Calculated properties

Crystal & Symmetry & Functional & ΔH$_f$ [eV atom⁻¹] \\
\hline
Mn$_2$IrN & P-6m2 & r2SCAN meta-GGA & -0.4 \\
LaAgTe$_2$ & P2$_1$/c & r2SCAN+rVV10 & -1.1 \\
MnNi$_4$Pt & Cmmm & r2SCAN meta-GGA & -0.2 \\
Pt9In2Bi & P4/mmm & r2SCAN meta-GGA & -0.3 \\
Ti2FePdCu2Al2 & P-4m2 & r2SCAN meta-GGA & -0.4 \\
C$_4$O$_8$N$_8$Cl$_4$ & P2$_1$/c & r2SCAN+rVV10 & 0.1 \\
KV$_2$SbO$_8$ & C2/m & r2SCAN meta-GGA & -2.3 \\
YScZn$_{17}$ & R3m & r2SCAN meta-GGA & -0.2 \\